Calculated properties

tetragonal SiH₈ (I4̄m2), P = 1 GPa | vdW-DF-C09 | lowest optical phonon at the zone centre (negative if imaginary) 19.35 cm⁻¹
Au7Pb (Fm-3m) | PET-OMat-S (machine-learned potential) | lowest optical phonon at the zone centre (negative if imaginary) 30.50 cm⁻¹